DFT results

Q: What does HISS give for an O vacancy with added H and Cl near the interface of SiO2 on Si(001) (model 2) (in the silicon, 0.8 Å away from interface 1) (remark: one site in one model; shallow levels aren't counted)?
A: The q for all EF within the Si band gap is 0.00 e.

Task: estimate the HISS result for Sb≡Si3 in place of •Si≡Si3 near the (001) Si/Si2N2O interface (in the silicon, 1.0 Å away from interface 2) (remark: one site in one model; shallow levels aren't counted).
Answer: q for all EF within the Si band gap 0.00 e

Task: estimate the TASK result for an interstitial H atom near the interface of a Si3N4 layer on Si(111) (0.3 Å into Si, measured from interface 1, 1 N bonds (q = +1), 1 Si bonds (q = -1)) (remark: one site in one model; shallow levels aren't counted; its depth differs with its charge).
Answer: q for all EF within the Si band gap 1 e

Task: estimate the r2SCAN result for P substituting for Si near the interface between Si4O5N2 and Si(001) (in the silicon, 7.7 Å away from interface 1) (remark: one site in one model; shallow levels aren't counted).
Answer: q for all EF within the Si band gap 1 e